Calculated properties

formula	symmetry	system	functional	result
ordered IrGe₀.₅Si₀.₅	Pmn2₁	uniaxial strain ε = -1% along [100]	PET-OMAD-S (machine-learned potential)	energy relative to the unstrained cell 0.150 meV/atom; uniaxial stress, positive in tension -0.295 GPa
NbO₈TaY₂	C2	uniaxial strain ε = +3% along [010]	PW91	energy relative to the unstrained cell 5.864 meV/atom; uniaxial stress, positive in tension 4.870 GPa
CdMoO₆Se	-	freestanding sheet, biaxial strain ε_∥ = +1.5%	PET-MAD-S 1.6 (machine-learned potential)	energy relative to the unstrained cell 2.689 meV/atom; mean in-plane stress, positive in tension 1.887 N/m
Sn3Ge4Se4Te3	R3m	+0.8% biaxial strain in the (0001) plane	SevenNet-0 (machine-learned potential)	energy relative to the unstrained cell 0.747 meV/atom; mean in-plane stress, positive in tension 0.527 GPa